## AuAgCl6 (R-3), biaxial ε_∥ = -1.5%, (0001) plane
r2SCAN meta-GGA results
cell volume per atom: 23.9 Å^3/atom

## GaSb3STe5 (R3m)
rVV10 results
density of states within about 0.2 eV of the Fermi energy: 0.163 states/eV per atom

## HfNbZnIn (P4mm)
PET-OMAD-S (machine-learned potential) results
remark: without LO-TO splitting
highest-frequency Γ mode without LO–TO splitting: 227 cm⁻¹

## Ba6ZrSe6S2 (I4/mmm)
DFT (PBEsol) results
ε_∞ (isotropic average): 5.427
polarization-averaged long-wavelength refractive index: 2.330
birefringence Δn (n_e − n_o): -0.003

## Re2GaC (R3m)
r2SCAN meta-GGA results
ρ: 15.22 g/cm3
mean nearest-neighbour distance: 2.281 Å
unit cell dimension a: 2.853 Å
length of lattice vector c: 21.10 Å
average distance from the Re site to its 3 nearest neighbors: 2.141 Å

## Al2CTe (I-42d)
PBEsol on HSE06 bands + spin-orbit coupling results
isotropically averaged electron mobility μ_e at 300 K: 546.8 cm²/(V s)
basal-plane electron mobility at 300 K: 626.5 cm²/(V s)
μ_n (∥ c, T = 300 K): 387.2 cm²/(V s)
directionally averaged hole mobility at 300 K: 69.06 cm²/(V s)
μ_h,ab (300 K): 58.26 cm²/(V s)
hole mobility along the c axis at 300 K: 90.67 cm²/(V s)

## Pb6SSe4Te (P3m1)
HSE06 hybrid DFT results
computed band gap E_g: 0.83 eV

## BiInSb2S6 (Imm2)
r2SCAN meta-GGA results
cell volume per atom: 23.8 Å^3/atom

## HfPtNiZn (F-43m)
HSE06 hybrid DFT results
formation energy: -0.72 eV atom⁻¹

## YNbO4 (F-43m)
SevenNet-0 (machine-learned potential) results
formation energy: -2.90 eV atom⁻¹

## MgPt2In (P4/mmm)
HSE06 hybrid DFT results
cell volume per atom: 16.5 Å^3/atom

## ScBiS3 (R3c), under uniaxial strain of -1.6% in the [1-100] direction
PET-OMAD-S (machine-learned potential) results
cell volume per atom: 23.3 Å^3/atom